Cd4ZnHgS4Se2 [Cm, No. 8] by HSE06 (remark: doubtful: it includes the strain energy of another functional's geometry) => alloy formation enthalpy from the Cmc21 parent compounds Cd2HgS2Se and Cd2ZnS2Se 3.460 meV atom⁻¹